{"compound": "a-InGaZnO (In:Ga:Zn = 2:1:1)", "system": "O atom (bonded to 1 Ga and 3 Zn; 2.86 Å from the defect) at an O vacancy holding one H (charge +1; as H on metal; the missing O was bonded to 2 Ga and 1 Zn; nearest metals Ga at 1.9 Å, Zn at 1.9 Å, Ga at 2.4 Å, Ga at 2.4 Å and Ga at 3.4 Å)", "method": "DFT (r2SCAN)", "remark": "such values missed their lab check; a learned potential made the glass", "¹⁷O quadrupole coupling C_Q (eQV_zz/h) [MHz]": -2.91, "quadrupolar asymmetry": 0.27}
{"compound": "pristine W(110)", "system": "reaction HfCp(NMe2)3 → Hf(C5H5)(NMe2)2* + NMe2* (HfCp(NMe2)3 = (cyclopentadienyl)tris(dimethylamido)hafnium) at a full inhibitor layer of isopropanol (bound by iPrOH → C3H7O* + ½ H2; 4.0 per nm²), supercell area 1.48 nm², p_gas = 10 Pa", "method": "transition-state theory on rev-vdW-DF2//r²SCAN+rVV10", "remark": "not checked against measurements; a product has no bond to the surface, and might desorb; the product can fall back, so it assumes a further step that takes 1 s; with estimated vibrations", "log10 of the site-normalised net rate (s⁻¹) at 150 °C, parallel reactions not considered": -37.9, "log10 of the site-normalised net rate (s⁻¹) at 250 °C, parallel reactions not considered": -32.1, "log10 of the site-normalised net rate (s⁻¹) at 350 °C, parallel reactions not considered": -29.7}
{"compound": "interfacial Mg in the Al(111)/Ti-TiN(111) coincidence interface (Ti-terminated TiN)", "system": "0.90 nm² of interface per solute atom, surface cell ratio 13:12, relative rotation 16.1°, residual TiN strain -1.7% / -1.7%", "method": "RPBE", "remark": "the same calculation in r2SCAN missed its lab check; an idealized interface, with no sites tried inside the TiN; the fracture surfaces are metastable; the conductor would break within itself first", "free-surface minus interface segregation energy per solute atom (Rice-Wang, negative = embrittling), with the solute on the TiN fracture surface [eV]": -0.24}
{"compound": "H_i defect in amorphous In-Ga-Zn oxide, cation ratio In:Ga:Zn = 5:1:6", "system": "162-atom cell, configuration 4, Fermi energy at the conduction band edge, ½H2 reference", "method": "HISS", "remark": "a learned potential made the glass; the activation energy is too high, to judge by measurements", "E_f + Em (lowest formation energy, long-range migration barrier), q = +1 [eV]": 0.47}
{"compound": "EtSH adsorbed on Si0.5Ge0.5(100), with OH on each dimer's Si and H on its Ge, on alternate sides of the row", "system": "adsorbed as the whole molecule, 0.82 per square nanometre", "method": "r²SCAN+rVV10", "remark": "one random arrangement of the alloy", "adsorbate net charge from Bader analysis [e]": 0.06, "shift in the local vacuum level above the surface upon adsorption [eV]": -0.21}
{"compound": "amorphous ternary oxide containing indium and gallium in a mole ratio of 1 to 1", "system": "O atom (bonded to 2 In and 1 Ga; 3.54 Å from the defect) at an O vacancy holding two H (charge +2; as one H on metal and a hydroxyl; the missing O was bonded to 2 In and 1 Ga; nearest metals Ga at 1.9 Å, In at 2.3 Å, In at 2.3 Å, Ga at 3.6 Å and In at 3.7 Å)", "method": "DFT (r2SCAN)", "remark": "such values missed their lab check; a learned potential made the glass", "¹⁷O quadrupole coupling C_Q (eQV_zz/h) [MHz]": 5.40, "quadrupolar asymmetry": 0.13}
{"compound": "intermediate in the aqueous cleavage of the Si-C bond of Si(OH)F2-CH2SiH3 (a cluster model of SiC or SiCO) by acid hydrolysis with H3O⁺", "system": "3 further explicit waters, etchant at 1 mol/L, associative path; at this point: adduct", "method": "B3LYP-D4/C-PCM", "remark": "a structure keeps a stray imaginary mode", "internuclear distance of the scissile Si–C bond to the leaving group [Å]": 1.849}
{"compound": "gas-phase reaction SiMe3Et → SiMe2Et + Me", "method": "a collision-limit estimate on CCSD(T)//PBE0-D3(BJ)", "remark": "not checked against measurements", "upper limit of log10 k∞ (k∞ in s⁻¹) at 200 °C": -23.4, "upper limit of log10 k∞ (k∞ in s⁻¹) at 300 °C": -16.0, "upper limit of log10 k∞ (k∞ in s⁻¹) at 400 °C": -10.9}
{"compound": "pristine Cu(111)", "system": "reaction [C4H9S]* + MoO2Cl2 → Cl* + [C4H9S]MoO2Cl at a full inhibitor layer of butanethiol (bound by BuSH → C4H9S* + ½ H2; 6.1 per nm²), less one molecule per cell,, supercell area 1.48 nm², p_gas = 10 Pa", "method": "transition-state theory on rev-vdW-DF2//r²SCAN+rVV10", "remark": "not checked against measurements; from a constrained structure, not a true saddle; the top may be a constrained point on the way into the layer; with estimated vibrations", "log10 of the site-normalised net rate (s⁻¹) at 250 °C, parallel reactions not considered": 1.3, "log10 of the site-normalised net rate (s⁻¹) at 400 °C, parallel reactions not considered": 1.5, "log10 of the site-normalised net rate (s⁻¹) at 550 °C, parallel reactions not considered": 1.2}
{"compound": "gaseous CHClBr", "system": "name: bromochloromethyl radical", "method": "B2GP-PLYP-D3(BJ)//ωB97X-D3(BJ)", "remark": "not checked against measurements", "vertical IP [eV]": 8.39, "vertical electron affinity EA_v [eV]": 0.40, "adiabatic electron affinity [eV]": 1.45, "anion vertical electron detachment energy (VEDE) [eV]": 2.53}
{"compound": "interstitial C at the coincidence interface of Si-terminated CoSi2(111) with β-Si3N4(0001)", "system": "0.49 nm² of interface per solute atom, surface cell ratio 4:1, relative rotation 0°, residual Si3N4 strain -1.2% / -1.2%", "method": "DFT-PBEsol", "remark": "the same calculation in r2SCAN missed its lab check; an idealized interface, with no sites tried inside the Si3N4; the fracture surfaces are metastable; includes a transfer of charge that parted faces wouldn't have", "free-surface minus interface segregation energy per solute atom (Rice-Wang, negative = embrittling), with the solute on the Si3N4 fracture surface [eV]": -0.27}
{"compound": "Cl-covered Si(110) surface", "system": "band of the antisymmetric Si-Cl stretch of Cl bonded to Si (2 modes per cell) at the reacting site after the step SiCl2(g) + Cl* → SiCl3* (at a surface Si atom), lateral cell size 1.3 nm²", "method": "r²SCAN+rVV10", "remark": "the product may have lower forms", "mean harmonic wavenumber weighted by IR intensity [cm^-1]": 572}
{"compound": "wurtzite CdSe", "space_group": "P63mc", "system": "As on Se's site", "method": "DD-RSH-CAM", "remark": "this method missed its lab check on levels", "ZPL of the conduction-band-to-defect transition (initial charge state 0) [eV]": 1.21}
{"compound": "gas-phase dissociative electron attachment e⁻ + GaCl2(NMe3) → GaCl2⁻ + NMe3", "method": "ωB97M-V//ωB97X-D3(BJ)", "remark": "not checked against measurements", "0 K thermochemical limit for the reaction [eV]": -1.90}
{"compound": "OH/NH-terminated β-Si3N4(0001) (6.0 and 6.0 nm⁻², respectively)", "system": "ordered monolayer of the silanetriol C12H12O3Si (O-H* + R-Si(OH)3 → O-Si(OH)2R* + H2O, R = biphenyl-4-yl), 1-molecule cell, 2 molecules/nm²", "method": "rev-vdW-DF2", "remark": "this kind of calculation missed its lab check; the silanes aren't cross-linked", "film thickness from the topmost atom of the uncoated substrate to the topmost atom of the monolayer, ignoring hydrogen [Å]": 6.1}
{"compound": "rupture of the Ge–H bond in Ge(GeH3)F2-H (a cluster representing germanium) on reaction with HF2⁻ in aqueous medium", "system": "plus 3 explicit H2O, etchant conc. 1 M, proceeding associatively", "method": "LC-ωPBE-D3(BJ)/SMD//B3LYP-D4", "remark": "this method missed its lab check; no saddle was found, so a constrained structure stands in for it", "Gibbs free energy of the first transition state (Ge-F bond formation) relative to the separated reactants at 25 °C [kJ mol⁻¹]": 33.8}
{"compound": "YAl3N4", "space_group": "Cm", "system": "substitutional Sb impurity at the Al site (Sb(Al)), atomically ordered alloy, substitution at the 2a Wyckoff site, 4 neighbouring N atoms, average site–N distance 1.96 Å", "method": "hybrid DFT (HSE06)", "remark": "the host's gap may be too narrow", "(0/+2) CTL above the VBM [eV]": 1.92, "(0/+2) CTL below the CBM [eV]": 1.82, "(−2/0) CTL above the VBM [eV]": 2.85, "(−2/0) CTL below the CBM [eV]": 0.89}
{"compound": "amorphous HfO2 with 6.7 OH/nm²", "system": "reaction OH* + HexSH → C6H13S* + H2O (HexSH = hexanethiol), supercell area 1.19 nm², p_gas = 10 Pa", "method": "transition-state theory on r²SCAN+rVV10", "remark": "this method missed its lab check on sticking probabilities; a higher saddle may lie on the way; an approximate top, which may be no true saddle; one patch of a glass that a learned potential made", "Arrhenius activation energy of the reaction from the adsorbed state at 250 °C [eV]": 0.27, "log10 of the attempt frequency for reaction from the adsorbed state in s⁻¹ at 250 °C": 12.5, "decadic logarithm of the rate coefficient in s⁻¹ for reaction out of the adsorbed state at 250 °C": 9.9, "log10 of the reverse rate constant in s⁻¹ at 250 °C": 11.0, "log10 of the reaction probability per impingement at T = 250 °C": -0.1}
{"compound": "Mo3Al", "space_group": "Pm-3n", "system": "C interstitial (C(i))", "method": "PBEsol + defect scattering theory", "remark": "not checked against measurements", "residual resistivity increase per at.% of defects, dilute limit [μΩ cm per at.%]": 19.8}
{"compound": "the gas-phase dissociative ionization e⁻ + GaH2(OMe) → GaH2 + OCH3⁺ (rearranged) + 2 e⁻", "method": "CCSD(T)//ωB97X-D3(BJ)", "remark": "not checked against measurements", "0 K thermochemical limit for the reaction [eV]": 11.27}
{"compound": "AlN in non-crystalline form", "system": "one Ne atom", "method": "transition-state theory on r²SCAN on r²SCAN+rVV10 geometries", "remark": "not checked against measurements; a learned potential made the glass; uncertain by an order of magnitude or more; a real film may be far more permeable", "log10 of the permeability coefficient in mol/(m·s·Pa) at infinite dilution and 25 °C, median over 5 simulation cells": -85.1, "log10 of the permeability coefficient in mol/(m·s·Pa) at infinite dilution and 200 °C, median over 5 simulation cells": -59.0, "log10 of the permeability coefficient in mol/(m·s·Pa) at infinite dilution and 400 °C, median over 5 simulation cells": -45.7}
{"compound": "amorphous ternary oxide containing indium and gallium in a mole ratio of 2 to 1", "system": "In atom (neighbours O at 2.07, 2.10, 2.18, 2.24 and 2.26 Å; nearest metal Ga at 3.08 Å; 3.68 Å from the defect) at interstitial H (charge +1; as a hydroxyl; nearest metals Ga at 2.3 Å, Ga at 2.5 Å, In at 2.7 Å, In at 3.1 Å and In at 3.3 Å)", "method": "DFT (r2SCAN)", "remark": "such values missed their lab check, which had only other elements; a learned potential made the glass; includes a lasting rearrangement of the glass", "C_Q(¹¹⁵In) [MHz]": 169, "quadrupolar asymmetry": 0.36}
{"compound": "gas-phase dissociation ZnMe2 → ZnMe + CH3", "method": "ωB97M-V//ωB97X-D3(BJ)", "remark": "not checked against measurements", "bond dissociation energy D_0 [eV]": 3.18}
{"compound": "gas-phase reaction Al(CH3CH(CH3)O)(CH3)2 + Si(NH2)4 → Al(NHSi(NH2)3)(CH3CH(CH3)O)(CH3) + CH4", "system": "second reactant: a molecular model of an amino group; surface modeled: silicon nitride", "method": "ωB97X-D3(BJ)", "remark": "the new group bends back onto the metal, which a surface may not allow", "ΔSr(T = 298 K, P = 1 bar) [J/(mol K)]": -63.5, "ΣZPE(products) − ΣZPE(reactants) [kJ mol⁻¹]": 2.7}
{"compound": "baddeleyite (ZrO2)", "system": "C–C complex (C(O)–C(O)), charge +4, at a 3-fold site of O, C1 symmetry, local vibrational mode: the 3rd highest of 3", "method": "DFT (r2SCAN)", "remark": "its lab check passed, but had no case like this", "vibrational frequency in the harmonic approximation [cm^-1]": 946, "wavenumber ν̃ in the harmonic approximation with both defect C atoms labelled with C-13 instead of C-12 [cm^-1]": 930}
{"compound": "gaseous Mo(C6H6)", "system": "name: (benzene)molybdenum", "method": "ωB97M-V without VV10//ωB97X-D3(BJ)", "remark": "not checked against measurements", "mean static electronic polarizability ⟨α⟩ [Å3]": 15.7}
{"compound": "hydroxylated rutile SnO2(110), with 4.7 terminal OH and 4.7 bridging OH per nm²", "system": "full inhibitor layer of butanethiol (bound by BuSH + OH* → C4H9S* + H2O), 1.29 nm² cell, 3.1 molecules per nm²", "method": "r²SCAN+rVV10", "remark": "this layer may not form", "slab E_HOMO (vacuum level = 0) [eV]": -5.37, "E_CBM − E_vac of the slab [eV]": -4.64}
{"compound": "tetragonal (P42/nmc) Hf0.5Zr0.5O2 with Sc on 6.25% of the cation sites and compensating vacancies on 1.56% of the O sites", "system": "clamped to the polar phase's (111) plane at +2% biaxial strain, in its own lowest orientation, one quasi-random Hf15Zr15Sc2O63 cell", "method": "DFT-PBEsol", "remark": "the same calculation in r2SCAN+rVV10 missed its lab check; the tetragonal cell is distorted, and is tetragonal only on average", "εr^S (static, mean)": 38.5, "zero-frequency out-of-plane permittivity, strain-clamped, with the fourfold axis roughly 55° from the film normal": 27.2, "lowest principal low-frequency permittivity at constant strain, electronic plus ionic": 21.2, "intermediate principal static κ at fixed strain": 33.6, "largest principal static relative permittivity ε^S": 60.8}
{"compound": "α-cristobalite SiO2(101) surface with 4.9 single silanols/nm²", "system": "etch step (*O)3Zr(OH) + HF(g) + H2O(g) → (*O)3ZrF + H2O(g) + H2O(g) (HF replacing OH, with H2O as the proton's relay; Zr in place of the reacting Si atom), periodic slab with a lateral area of 1.63 nm²", "method": "HSE06-D3(BJ)//r²SCAN+rVV10", "remark": "r2SCAN+rVV10 missed its lab check on barriers; a barrierless path may exist; a higher saddle may lie on the way; the saddle covers only a later part of the step; the saddle may be that of another motion", "activation barrier with respect to the path's initial configuration [eV]": 0.50, "energy of the transition state with respect to the infinitely separated reactants [eV]": -1.54, "overall activation energy (maximum energy rise from any state to any later state, desorption included) [eV]": 1.53}
{"compound": "a-InGaZnO (In:Ga:Zn = 2:2:1)", "system": "Ga atom (bonded to 4 O at 1.84 to 1.95 Å), quenched structure 7, no defects", "method": "LAK on r²SCAN geometries", "remark": "such values missed their lab check; a learned potential made the glass", "C_Q (e²qQ/h) of ⁷¹Ga [MHz]": 18.1}
{"compound": "an As dangling bond (backed by two Ga and one As) near the interface of Al2O3 on As-terminated GaAs(001)", "system": "1.2 Å into the GaAs from interface 1, the upper As-terminated (001) face of GaAs against Al2O3, total charge 0, reaction: As• + H2 → As-H + H", "method": "HISS", "remark": "one path at one site in one model; the dangling bond's spin starts on another atom; the released atom ends up bonded, not free; not checked against measurements", "energy difference between final and initial states, E_f − Ei [eV]": 0.04}
{"compound": "12.5 cat% La-doped t-ZrO2 (P42/nmc) with charge-compensating vacancies on 3.12% of the oxygen sites and dopants filling, one after another, neighboring cation layers normal to the polar-phase b axis", "system": "no external stress, supercell composition Zr28La4O62", "method": "r²SCAN+rVV10", "remark": "the tetragonal cell is distorted, and is tetragonal only on average", "effective coordination number of La": 7.7, "average bond length lav of La [Å]": 2.451, "effective coordination number of Zr": 6.6, "average bond length lav of Zr [Å]": 2.149, "effective coordination number of O": 3.3, "average bond length lav of O [Å]": 2.166}